Computed values

crystal & symmetry & system & functional & remark & result \\
\hline
scrutinyite (PbO$_{2}$) & - & (100) face, slab thickness = 7.6 Å & DFT (PBEsol) & - & mean distance to the nearest neighbour 2.111 Å; distance between the film's outermost nuclei 7.280 Å; shortest distance between two atoms 2.069 Å \\
tetragonal Mg$_{2}$CaLi & #123 & - & PET-MAD-S 1.6 (machine-learned potential) & - & lowest optical phonon at the zone centre (negative if imaginary) 142.9 cm⁻¹ \\
trigonal Al$_{2}$AsSb(11$\bar{2}$0) & #156 & slab thickness = 6.3 Å & DFT (PBEsol) & doubtful: it includes the strain energy of another functional's geometry & surface energy 0.65 J/m² \\
orthorhombic C & #69 & P$_{\mathrm{C}}$, substitution level 1/48 & rVV10 & doubtful: the cells may differ in a second way, such as a distortion that only some of them made, so their differences needn't come from the stated change & lattice constant c 6.918 Å; change in volume per atom 3.863 % \\